4H-SiC, W-on-C substitution, 4H phase, off-center W_C(h) in the +2 charge state, akin to a vacancy-interstitial complex / DFT (r2SCAN) / W–C distance (3rd to 4th nearest C among the neighbors of W and of its initial site): 2.41 Å / radial force constant for the 3rd to 4th shortest W–C contacts (counting C atoms neighbouring W or its unrelaxed site): 3.5 eV/Å² / W–Si distance (4th to 5th nearest Si among the neighbors of W and of its initial site): 2.49 Å / stretching constant k(W–Si) for the 4th–5th nearest Si among atoms neighboring W or its starting site: 8.3 eV/Å² / tungsten–silicon separation for the 6th closest Si in the combined coordination environment of W and its unrelaxed site: 3.30 Å / W–Si bond-stretching force constant (6th closest Si atom among the neighbours of W and of its original site): -2.5 eV/Å²